Simulation summary

We ran r2SCAN with HSE06 band edges on interstitial C in alpha-quartz GeO2 in P3121 (remark: a lower state may be missing) and found that its zero-phonon line (ZPL) for hole capture at q = +1 is 3.12 eV, its Franck–Condon shift for hole capture at charge +1 is 2.99 eV, its ⟨ħω⟩ (h⁺ capture, initial q = +1) is 26 meV, its lower bound on the Huang–Rhys factor S for hole capture in charge state +1 is 113.3 and its classical barrier for nonradiative hole capture in charge state +1 is 0.00 eV.
We ran PBEsol on non-polar orthorhombic (Pbcn) HfO2 with Ti on 12.5% of the cation sites (stress-free, one quasi-random Hf28Ti4O64 cell) (remark: not checked against measurements) and found that its pseudocubic lattice parameter, shortest axis is 4.865 Å, its intermediate pseudocubic lattice parameter is 5.156 Å and its longest pseudocubic lattice parameter is 5.680 Å.
When the transition state of the gas-phase reaction SiCl(CH3)3 + Si(O)(OSiH3)3 → SiCl(CH2)(CH3)2 + Si(OH)(OSiH3)3 (doublet path; second reactant: a molecular model of a non-bridging oxygen, which is an Si-O radical; surface modeled: silica) is calculated with ωB97X-D3(BJ), the C-H distance (breaking bond) is 1.18 Å, the Mayer bond order of the breaking C–H bond is 0.74, the O-H distance (forming bond) is 1.40 Å and the Mayer's bond order for the nascent oxygen-hydrogen bond is 0.24.
When the Σ55 (756)[11-2] symmetric tilt grain boundary in bcc Ta is calculated with r2SCAN + Landauer transport (remark: this method missed its lab check), the resistance–area product (RA) is 0.596 fΩ m², the mean electron reflectance is 50.6 % and the area-normalised Landauer conductance, G/A is 0.8493 ×10¹⁵ S/m².
We ran B2GP-PLYP-D3(BJ)//ωB97X-D3(BJ) on the gas-phase dipolar dissociation e⁻ + GaF3(CO) → GaF3⁻ + CO⁺ + e⁻ (remark: not checked against measurements) and found that its thermodynamic threshold energy at 0 K is 12.75 eV.
When C bound to a monovacancy in V in Im-3m, no. 229 (C in 6-fold V coordination) is calculated with r²SCAN (remark: run without spin, though r2SCAN would give the crystal moments), the lowest of the three local vibrational mode energies of C (host atoms fixed) is 72 meV, the energy quantum of the second-highest of the three localised carbon vibrations with the host held fixed is 74 meV and the highest vibrational mode energy ħω of C (host atoms fixed) is 88 meV.
When Hf(OiPr)4 adsorbed on bare W(110) (coverage 0.67 per nm², intact) is calculated with rev-vdW-DF2 (remark: the same calculation in r2SCAN+rVV10 missed its lab check; counts from the monomer, though the vapour can be largely dimers), the energy of adsorption, negative when adsorption is favorable is -3.40 eV.
When C on O's site in bixbyite In2O3 in Ia-3 (charge -1, 1 unpaired electron, no free-carrier scattering) is calculated with r2SCAN + T-matrix and Boltzmann transport (remark: this method missed its lab check on dopants that give free carriers; the defect's scattering is probably a little low; leaves out scattering by the defect's spin or reorientation; the change in the bonds probably reaches beyond the atoms calculated), the lattice thermal conductivity κ_L (300 K, 1e17 defects/cm³) is 13.4 W/m-K, the 300 K lattice thermal conductivity at a defect density of 1E18 cm-3 is 13.4 W/m-K, the lattice thermal conductivity (LTC) with 1 × 10^19 defects/cm^3 at T = 300 K is 13.3 W/m-K, the lattice thermal conductivity at 300 K for a defect concentration of 1 × 10²⁰ cm⁻³ is 12.1 W/m-K and the κ_L at 300 K with 1 × 10²¹ defects/cm³ is 8.10 W/m-K.
We ran r2SCAN + spin-orbit coupling + Boltzmann transport with a constant mean free path on Ca3Ir4Si4 in I-43m, no. 217 (DFT-r2SCAN optimised crystal structure) (remark: not checked against measurements) and found that its three-axis average of the transverse orbital MR at a field-mean free path product of 100 T nm is 2.8 %, its three-axis average of the transverse orbital MR at a field-mean free path product of 1000 T nm is 62 %, its longitudinal orbital MR (three-axis average, field × mean free path = 100 T nm) is 1.7 % and its longitudinal orbital MR (three-axis average, field × mean free path = 1000 T nm) is 28 %.
When Ru_B in Al7BN8 in Cm, no. 8 (alloy with ordered site occupancies) is calculated with G0W0@r2SCAN + r2SCAN relaxation energies (remark: less sure for a partly filled d or f shell; the host's gap may be too narrow; not converged with the cell's size; not checked against measurements), the double donor level (2+/+) above E_v is 1.11 eV and the donor level (+/0) above E_v is 2.63 eV.
We ran LAK on r2SCAN geometries on an In atom (neighbours O at 2.04, 2.16, 2.16 and 2.17 Å; nearest metal Ga at 3.41 Å; 2.03 Å from the defect) at an O vacancy (charge +1; the missing O was bonded to 3 In; nearest metals In at 2.0 Å, In at 2.0 Å, In at 2.4 Å, Ga at 3.2 Å and In at 3.5 Å) in non-crystalline In-Ga oxide of metal composition In:Ga = 1:1 (remark: a learned potential made the glass; this form is never the stable one in HSE06) and found that its site-projected s spin magnetisation (PAW sphere) is 0.047 electrons, its atomic p spin population (PAW sphere) is 0.027 electrons and its n_d↑ − n_d↓ in the atom's PAW sphere is 0.006 electrons.
We ran ωB97M-V//PBE0-D3(BJ) on the gas-phase reaction IrCp(CO)(PMe3) → IrCp(CO) + PMe3 (remark: not checked against measurements; a ground state's spin is unsure) and found that its enthalpy of bond dissociation at 298 K is 296.0 kJ mol⁻¹, its reaction Gibbs free energy at 298 K and 1 bar is 242 kJ mol⁻¹, its reaction Gibbs free energy at 500 K and 1 bar is 203 kJ mol⁻¹ and its reaction Gibbs free energy at 700 K and 1 bar is 166 kJ mol⁻¹.